Simulation summary

Q: What does DFT (r2SCAN) give for NiAuZn₆ in P4/mmm?
A: The lattice constant a is 3.798 Å and the lattice constant c is 7.597 Å.

Q: What does r2SCAN+SOC give for substitutional Cu on the Ga site (CuGa) in Ti₂GaC MAX phase in P6₃/mmc (12.5% Cu substitution)?
A: The density of states within about 0.4 eV of the Fermi level is 0.447 states/eV per atom.

Task: estimate the PET-OMAD-S (machine-learned potential) result for Cd substituting for Pd (next to 8 Pd and 4 Ta) in TaPd6Bi in P4/mmm (1 in 24).
Answer: substitution energy 1.4 eV

Task: estimate the DFT (PBEsol) result for LaMnSbO6 in P312.
Answer: shear modulus (Hill average) 57.38 GPa, Young's modulus (Hill average) 152.5 GPa, elastic constant C11 261.5 GPa, elastic constant C12 130.1 GPa, elastic constant C13 100.5 GPa and elastic constant C33 182.3 GPa

Q: What does MACE-MPA-0 (machine-learned potential) give for Ag6Al in R-3?
A: The bulk modulus is 82 GPa.

Q: What does hybrid DFT (HSE06) give for a (101̄1)-oriented film of Co₂PtNi₂ (thickness ≈ 9 Å, indices referred to the ordered cell, Pd substituted for the outermost Co) (remark: doubtful)?
A: The work function is 4.7 eV.

Q: What does DFT (PBEsol) give for BaYZn2Ge2 in P-3m1?
A: The density of states within about 0.2 eV of the Fermi level is 0.610 states/eV per atom, the shear modulus (Hill average) is 41.39 GPa, the Young's modulus (Hill average) is 101.8 GPa, the elastic constant C11 is 137.9 GPa, the elastic constant C12 is 36.19 GPa and the elastic constant C13 is 37.15 GPa.

Task: estimate the r2SCAN+rVV10 result for the (10-10) surface of Co3AuSn2 in P-3m1 (7.5 Å film) (remark: doubtful: it includes the strain energy of another functional's geometry).
Answer: surface energy 1.1 J/m²